First-principles data

## the gas-phase protolysis WO2Cl2 + HCOOH → WO2(HCOO)Cl + HCl
CCSD(T)//ωB97X-D3(BJ) results
remark: the same calculation in ωB97M-V missed its lab check on transition metals' reaction enthalpies
reaction enthalpy at 298 K: 7.5 kJ/mol

## gas-phase reaction CH2CHOH → C2H2 + H2O
CCSD(T)//PBE0-D3(BJ) results
remark: not checked against measurements
reaction enthalpy at 298 K: 111.3 kJ/mol

## the gas-phase oxidative addition Rh(acac) + N2H4 → Rh(acac)(NH2)2, acac: acetylacetonate
PW6B95-D3(BJ)//ωB97X-D3(BJ) results
remark: the same calculation in ωB97M-V missed its lab check on transition metals' reaction enthalpies; a ground state's spin is unsure
reaction enthalpy at 298 K: -250.2 kJ/mol

## gas-phase reaction Ga(OMe)3 + H2O → Ga(OH)(OMe)2 + MeOH
ωB97M-V//PBE0-D3(BJ) results
remark: not checked against measurements
reaction enthalpy at 298 K: -3.3 kJ/mol
Gibbs energy of reaction at 298 K and 1 bar: -8 kJ/mol
Gibbs energy of reaction at 500 K and 1 bar: -13 kJ/mol
Gibbs energy of reaction at 700 K and 1 bar: -19 kJ/mol

## gas-phase reaction CoCp2 → Co + [CH]1[CH][CH][CH]([CH]2[CH][CH][CH][CH]2)[CH]1
PBE0-D3(BJ) results
remark: not checked against measurements; a ground state's spin is unsure
reaction enthalpy at 298 K: 397.5 kJ/mol
reaction entropy at 298 K and 1 bar: 154 J/(mol K)

## the gas-phase reaction InMe2(OiPr) + NH3 → InMe(NH2)(OiPr) + CH4
r2SCAN-D4//PBE0-D3(BJ) results
remark: not checked against measurements
reaction enthalpy at 298 K: -33.0 kJ/mol

## oxidative addition reaction Ir(CH2CHCH2)(CO)2 + SiH2Cl2 → IrH(CH2CHCH2)(SiHCl2)(CO)2 in the gas phase
ωB97M-V//ωB97X-D3(BJ) results
remark: this method missed its lab check on transition metals' reaction enthalpies
reaction enthalpy at 298 K: -107.6 kJ/mol
Gibbs energy of reaction at 100 °C and 1 bar: -42.1 kJ/mol
Gibbs energy of reaction at 200 °C and 1 bar: -23.9 kJ/mol
Gibbs energy of reaction at 300 °C and 1 bar: -5.8 kJ/mol
Gibbs energy of reaction at 400 °C and 1 bar: 12.2 kJ/mol

## gas-phase ligand-exchange reaction Nb(CH3)3Cl2 + Si2H6 → NbH(CH3)3Cl + SiH3SiH2Cl
PW6B95-D3(BJ)//ωB97X-D3(BJ) results
remark: not checked against measurements
reaction enthalpy at 298 K: 83.1 kJ/mol

## the gas-phase reaction W(NtBu)2(OiPr)2 → W(NtBu)2H(OiPr) + Me2CO
PBE0-D3(BJ) results
remark: not checked against measurements
reaction enthalpy at 298 K: 149.8 kJ/mol
reaction entropy at 298 K and 1 bar: 197 J/(mol K)

## gas-phase reaction Al(CH2CHCH2)(C2H5)2 → Al(C2H5)2 + CH2CHCH2
rev-vdW-DF2//PBE0-D3(BJ) results
remark: not checked against measurements
reaction enthalpy at 298 K: 270.0 kJ/mol

## gas-phase reaction WF6 + SiH3NHSiH3 → W(N(SiH3)2)F5 + HF, second reactant: a molecular model of an imide bridge; surface modeled: silicon nitride
CCSD(T)//ωB97X-D3(BJ) results
remark: not checked against measurements
reaction enthalpy at 298 K: 27.9 kJ/mol

## the gas-phase reaction Ti(vinyl)(NMe2)3 → TiH(NMe2)3 + C2H2
r2SCAN-D4//PBE0-D3(BJ) results
remark: not checked against measurements
reaction enthalpy at 298 K: 194.2 kJ/mol

## gas-phase reaction AlH2(CH3CH(CH3)O) → AlH(CH3CH(CH3)O) + H
ωB97M-V//PBE0-D3(BJ) results
remark: not checked against measurements
reaction enthalpy at 298 K: 360.2 kJ/mol

## gas-phase reaction Ti(OMe)4 + H2 → TiH(OMe)3 + MeOH
CCSD(T)//PBE0-D3(BJ) results
remark: not checked against measurements
reaction enthalpy at 298 K: 137.7 kJ/mol

## gas-phase reaction Sn(tBu)(NMe2)3 + NH3 → Sn(tBu)(NH2)(NMe2)2 + HNMe2
ωB97M(2)//PBE0-D3(BJ) results
remark: not checked against measurements
reaction enthalpy at 298 K: -0.6 kJ/mol

## gas-phase reaction Sb(OEt)3 → SbH(OEt)2 + MeCHO
ωB97M-V//PBE0-D3(BJ) results
remark: not checked against measurements
reaction enthalpy at 298 K: 118.7 kJ/mol
Gibbs energy of reaction at 298 K and 1 bar: 68 kJ/mol
Gibbs energy of reaction at 500 K and 1 bar: 31 kJ/mol
Gibbs energy of reaction at 700 K and 1 bar: -6 kJ/mol

## the gas-phase reaction CH3CH2CH2CH2CH3 → CH3CH2CH2CHCH2 + H2
ωB97M(2)//PBE0-D3(BJ) results
remark: not checked against measurements
reaction enthalpy at 298 K: 132.7 kJ/mol

## the gas-phase reaction H2 → 2 H
optB88-vdW//PBE0-D3(BJ) results
remark: not checked against measurements
reaction enthalpy at 298 K: 445.0 kJ/mol

## the gas-phase reaction Mo(PhMe)2 → Mo(cyclo[C(CH2)CHCHCHCHCH])(PhMe) + H
RPBE//PBE0-D3(BJ) results
remark: not checked against measurements
reaction enthalpy at 298 K: 327.5 kJ/mol

## the gas-phase reaction AlH2(MeCp) → AlH + MeCpH, MeCpH: 1-methylcyclopentadiene
r2SCAN+rVV10//PBE0-D3(BJ) results
remark: not checked against measurements
reaction enthalpy at 298 K: 234.2 kJ/mol

## the gas-phase reaction CH3NCH2 → CH2N + CH3
RPBE//PBE0-D3(BJ) results
reaction enthalpy at 298 K: 273.4 kJ/mol

## gas-phase silylation Cu(Me-amd) + Si2H6 → Cu(SiH3) + SiH3N(C(CH3)(NCH3))(CH3), Me-amd: N,N'-dimethylacetamidinate
r2SCAN-D4//ωB97X-D3(BJ) results
remark: not checked against measurements
reaction enthalpy at 298 K: -62.4 kJ/mol

## silylation channel of the gas-phase CuI + SiH4 reaction leading to Cu(SiH3) + HI
r2SCAN-D4//ωB97X-D3(BJ) results
remark: not checked against measurements
reaction enthalpy at 298 K: 90.5 kJ/mol

## the gas-phase reaction Sc(Me-amd)Cp2 → Sc(CH3)Cp2 + CH3NCNCH3, Me-amd: N,N'-dimethylacetamidinate
RPBE//PBE0-D3(BJ) results
remark: not checked against measurements
reaction enthalpy at 298 K: 206.7 kJ/mol